DFT results

Calculations on a (110)-oriented surface of GaKSe2 (space group I4/mcm, No. 140) with DFT (r2SCAN) yield an ionisation energy of 3.5 eV.
Calculations on a (010)-oriented surface of wolframite-type VInO4 with r2SCAN+rVV10 yield an ionisation energy of 7.3 eV.